{"formula": "Co3Ga3Ge", "sg": "R-3m", "case": "neutral Ga-on-Co antisite, 28-atom cell, from the pure elements", "xc": "GGA-PBEsol", "defect formation enthalpy ΔHf [eV]": 2.12}
{"formula": "WRh5", "sg": "P-62m", "case": "neutral W-on-Rh antisite (next to 10 Rh and 2 W), 36-atom cell, Rh-rich", "xc": "rMS-RPBEl", "remark": "doubtful: it includes the strain energy of another functional's geometry", "defect formation enthalpy ΔHf [eV]": 0.69}
{"formula": "Mg2Pt9Sn", "sg": "P4/mmm", "case": "neutral Pt vacancy (site 1 of 4), 24-atom cell, from the pure elements", "xc": "optPBE-vdW", "defect formation enthalpy ΔHf [eV]": 0.82}
{"formula": "Au12Ag3Cu", "sg": "P4/mmm", "case": "neutral Au vacancy (site 4 of 5), 32-atom cell, from the pure elements", "xc": "GGA-PBEsol", "defect formation enthalpy ΔHf [eV]": 0.83}
{"formula": "rhombohedral Ag3 Cu2", "sg": "R3̄m", "case": "neutral v_Cu defect, supercell of 35 atoms, under silver-rich conditions", "xc": "LDA", "remark": "doubtful: it includes the strain energy of another functional's geometry", "defect formation enthalpy ΔHf [eV]": 1.80}
{"formula": "orthorhombic Ag1 Hf1 Zn14", "sg": "Amm2", "case": "neutral Ag_Zn defect (next to 11 Zn), supercell size: 32 atoms, reference: pure elements", "xc": "optB88-vdW", "remark": "doubtful: it includes the strain energy of another functional's geometry", "defect formation enthalpy ΔHf [eV]": 0.03}
{"formula": "rhombohedral Al1 C3 Hf1 Ti5", "sg": "R3m", "case": "neutral Tiᵢ defect, supercell size: 40 atoms, reference: pure elements", "xc": "r²SCAN", "defect formation enthalpy ΔHf [eV]": 4.09}
{"formula": "Hf2 Se6 Ta1", "case": "neutral v_Se defect (next to 3 Hf) in a sheet, supercell size: 27 atoms, reference: pure elements", "xc": "HSE", "remark": "doubtful: it includes the strain energy of another functional's geometry", "defect formation enthalpy ΔHf [eV]": 2.95}
{"formula": "trigonal Ag3 In4 Sn1", "sg": "P3m1", "case": "neutral Nᵢ defect, supercell size: 32 atoms, reference: pure elements", "xc": "SOGGA11", "remark": "doubtful: it includes the strain energy of another functional's geometry", "defect formation enthalpy ΔHf [eV]": 2.01}
{"formula": "rhombohedral Co4 Si3 Zn1", "sg": "R3", "case": "neutral Zn_Co defect (next to 6 Co, 5 Si and 2 Zn), supercell size: 32 atoms, reference: pure elements", "xc": "LDA", "remark": "doubtful: it includes the strain energy of another functional's geometry", "defect formation enthalpy ΔHf [eV]": 0.90}
{"formula": "WMo3S7Te", "sg": "Pm", "case": "neutral Te interstitial, 24-atom cell, from the pure elements", "xc": "MACE-MPA-0+D3(BJ) (machine-learned potential)", "remark": "doubtful: the cells may differ in a second way, such as a distortion that only some of them made, so their differences needn't come from the stated change", "defect formation enthalpy ΔHf [eV]": 2.41}
{"formula": "Li2MnZrSe4", "sg": "P2/m", "case": "neutral Mn-on-Li antisite (site 1 of 2), 32-atom cell, from the pure elements", "xc": "GGA-PBEsol", "remark": "not the ground state", "defect formation enthalpy ΔHf [eV]": 2.20}